crystal, symmetry, case, functional, remark, result
rhombohedral Mg3N2 (magnesium nitride), "R-3c, no. 167", at 600 K, r²SCAN, -, intragrain lattice thermal conductivity along a for a grain size of 100 nm 6.0 W/(m·K); κL along b in a single 100 nm grain 6.0 W/(m·K); c-axis lattice thermal conductivity of a single 100 nm grain 6.6 W/(m·K)
orthorhombic ScNbPt2Sn2, "Pmn21, no. 31", -, r²SCAN with spin–orbit coupling, "The undoped crystal's own electrons and holes change the coefficient by 10 μV/K or more up to 10¹⁸ per cm³ at 600 K and up to 10¹⁹ at 900 K, and the second set's often at heavier doping and lower temperature too. Those values, of which some even have their sign reversed, hang on the gap, and on giving electrons and holes the same relaxation time. HSE06 gives these bands a gap of 0.88 eV", 300 K intrinsic carrier concentration 6.3e+14 cm^-3; 600 K intrinsic carrier concentration 5.2e+17 cm^-3; 900 K intrinsic carrier concentration 6.8e+18 cm^-3
tetragonal ordered Mg0.5Zn0.5Se, "P-4m2, no. 115", -, r²SCAN+rVV10, -, phonon free energy Fph(50 K) 32 meV per atom; phonon free energy Fph(100 K) 27 meV per atom; phonon free energy Fph(200 K) 7 meV per atom; phonon free energy Fph(298 K) -23 meV per atom; phonon free energy Fph(600 K) -159 meV per atom; phonon free energy Fph(1000 K) -399 meV per atom
hexagonal NaBeSb, "P63/mmc, no. 194", -, r²SCAN with spin–orbit coupling, "The undoped crystal's own electrons and holes change the coefficient by 10 μV/K or more up to 10¹⁸ per cm³ at 900 K, and the second set's often at heavier doping and lower temperature too. Those values hang on the gap, and on giving electrons and holes the same relaxation time. r2SCAN usually makes a gap too narrow. HSE06 gives these bands a gap of 1.28 eV", intrinsic σ/τ at 600 K 0.00059 ×10¹⁸ per Ω m s; intrinsic σ/τ at 900 K 0.029 ×10¹⁸ per Ω m s
tetragonal SrThP2S8, "P42/mbc, no. 135", -, r²SCAN+rVV10, -, rms vibrational amplitude of sulfur in the c direction at 298 K 0.117 Å; root-mean-square displacement of sulfur perpendicular to the c axis at 298 K 0.123 Å
monoclinic Cs2SnSe3, "C2/m, no. 12", -, r²SCAN and r²SCAN+rVV10, -, low-frequency dielectric constant 7
cubic CaB6 (calcium hexaboride), "Pm-3m, no. 221", free carriers (electrons), HSE06 with spin–orbit coupling, -, Seebeck coefficient at 900 K and a carrier concentration of 1e+18 cm⁻³ -18 uV/K; Seebeck coefficient at 900 K and a carrier concentration of 1e+19 cm⁻³ -164 uV/K; Seebeck coefficient at 900 K and a carrier concentration of 1e+20 cm⁻³ -180 uV/K
orthorhombic Zn(OH)F (zinc hydroxyfluoride), "Pnma, no. 62", free carriers (electrons), r²SCAN with spin–orbit coupling, -, Seebeck coefficient at 600 K and a carrier concentration of 1e+18 cm⁻³ -468 uV/K; Seebeck coefficient at 600 K and a carrier concentration of 1e+19 cm⁻³ -274 uV/K; Seebeck coefficient at 600 K and a carrier concentration of 1e+20 cm⁻³ -106 uV/K
potarite (PdHg), "P4/mmm, no. 123", -, r²SCAN, -, mean onsite force constant of the palladium atoms 77 N/m; mean onsite force constant of the mercury atoms 104 N/m
monoclinic Ba4TeSeS2, "P2/m, no. 10", at 300 K, r²SCAN+rVV10, -, 50% thermal conductivity accumulation frequency at 100 nm grain size 49 cm^-1; 90% thermal conductivity accumulation frequency at 100 nm grain size 93 cm^-1
orthorhombic ZnCrRhO4, "Imma, no. 74", at 300 K, r²SCAN+U, -, phonon thermal conductivity 50 W/(m·K); lattice thermal conductivity κ_pure of isotopically pure material 51 W/(m·K); lattice thermal conductivity at a grain size of 100 nm 17 W/(m·K); lattice heat diffusivity 17 mm²/s; constant-volume heat capacity 2.85 MJ/(m³ K); heat-capacity-weighted relative anharmonic linewidth (% of phonon frequency) 0.43
CaHfF6, Fm-3m, -, r²SCAN, -, highest polar LO phonon frequency 600 cm^-1